DFT-r2SCAN predicts that an O atom (bonded to 1 In, 2 Ga and 1 Zn; to 1 In and 2 Ga without the defect; 3.62 Å from the defect) at interstitial H (charge +1; as a hydroxyl; nearest metals Zn at 2.6 Å, Ga at 2.7 Å, In at 2.7 Å, Zn at 2.7 Å and Zn at 2.8 Å) in amorphous InGaZnO4 (cooled at 270 K/ps) (remark: not checked against measurements; a learned potential made the glass; without the cell's charged background, about 0.2 eV higher per unit of positive charge; with the core hole its sign may differ) has an initial-state O 1s core-level binding energy shift relative to the O average in the defect-free film of 0.28 eV and an initial-state O 1s core-level binding energy shift relative to the same atom in the defect-free structure of 0.18 eV.